DFT results

low-density a-InGaZnO4 model with ρ = 5.24 g·cm⁻³, O atom (bonded to 1 In and 2 Ga; 3.97 Å from the defect) at an O vacancy holding one H (charge -1; as H on metal; the missing O was bonded to 1 In and 2 Zn; nearest metals Zn at 1.9 Å, In at 2.4 Å, Zn at 2.8 Å, Ga at 3.2 Å and Ga at 3.4 Å) by HSE06 on r2SCAN geometries (remark: such values missed their lab check; a learned potential made the glass; metals trap two of the electrons, and in HSE06 such forms are almost never as stable as charge +1) → quadrupole coupling C_Q of ¹⁷O 5.66 MHz